crystal & space group & case & theory & remark & (0/-) level relative to the valence band maximum [eV] & (0/-) level's depth below the conduction band minimum [eV] \\
\hline
monoclinic HfO2 & P21/c & W on Hf's site next to a vacancy of O, on the O site with 4 Hf neighbours at a mean 2.20 Å, net spin 2 μB at charge 0 and 3 μB at charge -1, in a metastable form at charge -1 & HISS & this method missed its lab check & 5.95 & 0.63 \\